[PBE0-D3(BJ)/SMD//B3LYP-D4] the aqueous cleavage of the Si-N bond of Si(NHSiH3)(NH2)2-NH2 (a cluster model of silicon nitride) by water (helped by NH3), 3 further explicit waters, etchant at 1 mol/L, associative path (remark: this method missed its lab check; the change with temperature is unreliable; ωB97M-V's Si-N barriers are far below those from measured etch rates): log10 of the Eyring rate constant per bond (s⁻¹) at 80 °C and 1 M etchant = 2.4
[rev-vdW-DF2] AlClI* → AlCl* + I* step on the (001) face of Al/Cu-terminated η2-CuAl, indexed with b < c < a (remark: this method missed its lab check): E_a from the adsorbed reactant = 0.25 eV
[HSE06 ΔSCF on r²SCAN+rVV10 geometries] bare GaN(10-10), C atom (bonded to 3 H, and to Ga of the surface) of intact adsorbed AlMe3, coverage 1.01 per nm² (remark: not checked against measurements; partly dissociated, with a bond stretched by over 18%; at best metastable, as a reacted form is lower): ΔBE(C 1s) vs. C bonded to 3 H and Al in AlMe3(g) = -0.24 eV
[DFT-PBEsol] Co diffusion along the coincidence interface of Cu(111) with O-terminated α-quartz SiO2(0001), lattices matched 4:1 by surface cells, in-plane rotation 0°, SiO2 lattice strained to fit by 2.8% and 2.8% (remark: the same calculation in r2SCAN missed its lab check; an idealized interface; may depend on the cell's width): E_m(Co_i) along [-101], interstitial or interstitialcy = 0.35 eV
[DD-RSH-CAM] ordered AlSb0.125As0.875 (space group F-43m), Ni on the Al site, ordered alloy, 16e, local environment 3As+1Sb, average bond 2.49 Å (remark: may be too deep; less sure for a partly filled d or f shell; a less sure level; this method missed its lab check): transition level ε(0/-1) measured from the VBM = 0.47 eV, transition level ε(0/-1) measured down from the CBM = 1.32 eV
[optB88-vdW//rev-vdW-DF2] dissociation of adsorbed CH3OH into adsorbed CH2OH and H on PF3-precovered Ru(0001) (2.9 PF3 per nm²), 1.02 nm² of surface per periodic cell (remark: not checked against measurements): surface reaction energy ΔE, each adsorbate in its own cell = 0.04 eV
[r²SCAN+rVV10//rev-vdW-DF2] reaction SiH2I2* → SiH2I* + I* on Si-terminated PtSi(011) (axes b < a < c) precovered with 6.3 I per nm², 1.58 nm² of surface per periodic cell (remark: the same calculation in rev-vdW-DF2 missed its lab check on clean surfaces' barriers; the surface itself rearranges; the barrier may be too high, as the path starts above the reactants' lowest state; the layer rearranges into a higher form than its reference, and a lower one may exist): E_a from the adsorbed reactant = 1.82 eV, reverse activation energy relative to the separately adsorbed products = 0.70 eV
[DFT-r2SCAN] amorphous InGaZnO4 (cooled at 270 K/ps), Zn atom (with a share of the trapped electrons; neighbours O at 1.98, 2.17 and 2.20 Å; nearest metal In at 2.58 Å; 1.57 Å from the defect) at an O vacancy with one H 3.0 Å away (charge -1; as H on metal; the missing O was bonded to 1 In, 1 Ga and 1 Zn; the metals nearest to the vacant site are Zn at 1.6 Å, In at 2.0 Å, Ga at 2.5 Å, Zn at 3.1 Å and Zn at 3.5 Å) (remark: such values missed their lab check; a learned potential made the glass; it may ionize in a larger cell; metals trap two of the electrons, and in HSE06 such forms are almost never as stable as charge +1; includes a lasting rearrangement of the glass): C_Q(⁶⁷Zn) = -25.5 MHz, quadrupole asymmetry parameter η = 0.53
[DFT-r2SCAN] amorphous mixed oxide of indium, gallium and zinc in the atomic proportions 1:1:2, O atom (bonded to 1 Ga and 2 Zn; 3.20 Å from the defect) at an O vacancy holding one H (charge +1; as H on metal; the missing O was bonded to 1 Ga and 2 Zn; nearest metals Ga at 1.9 Å, Zn at 1.9 Å, Zn at 2.5 Å, Ga at 3.3 Å and Zn at 3.4 Å) (remark: such values missed their lab check; a learned potential made the glass): ¹⁷O quadrupole coupling constant (C_Q) = 4.69 MHz, quadrupole asymmetry parameter η = 0.71
[r²SCAN+rVV10] ScF3(100), fivefold site, ligand transfer F* + SnCl4 → Cl* + SnFCl3, which hands Cl to a top Sc atom (originally bonded to 5 F), simulation cell with a 1.62 nm² cross-section parallel to the surface (remark: not checked against measurements): ΔE_ads before reaction (negative if bound) = -1.67 eV, energy of reaction between the separated reactants and the separated products = 0.36 eV
[r²SCAN+rVV10] 5-atom Mo cluster on bare β-Si3N4(0001), lowest-lying isomer found, unreacted with the support (remark: this method missed its lab check; the intact adatom is only metastable; the surface is metastable, as it has a lower form; the flat form isn't level): energy gain per atom on clustering of isolated adatoms (positive if clustering is favorable) = -0.18 eV
[TASK on r²SCAN geometries] In-doped Si3Ge (P-4m2, 3.12% of Ge sites substituted, 3.8×10²⁰ cm⁻³), ordered alloy phase, periodic dopants in the neutral charge state, undoped r2SCAN lattice vectors, spin-orbit effects omitted (remark: not checked against measurements): energy of the VBM above the Fermi level for the undoped host at the same hole concentration, assuming rigid bands = 0.209 eV, rigid-band density of states at the Fermi level of the undoped host at the same hole concentration = 3e+21 per eV per cm³